Calculated properties

Task: estimate the B2GP-PLYP-D3(BJ)//ωB97X-D3(BJ) result for the gas-phase dissociation MoMeCl3 → MoCl3 + CH3 (remark: not checked against measurements).
Answer: bond cleavage energy at 0 K 2.32 eV

Task: estimate the PBE0-D3(BJ)//ωB97X-D3(BJ) result for the reaction AlHF<sub>2</sub>(g) → AlHF(g) + F(g) (remark: not checked against measurements).
Answer: bond cleavage energy at 0 K 6.50 eV

Q: What does ωB97M-V//ωB97X-D3(BJ) give for the reaction GeCl<sub>2</sub>(OH)<sub>2</sub>(g) → GeCl(OH)<sub>2</sub>(g) + Cl(g) (remark: not checked against measurements)?
A: The bond cleavage energy at 0 K is 3.97 eV.

Q: What does CCSD(T)//ωB97X-D3(BJ) give for the reaction PHBr<sub>2</sub>(g) → PBr<sub>2</sub>(g) + H(g) (remark: not checked against measurements)?
A: The bond cleavage energy at 0 K is 3.06 eV.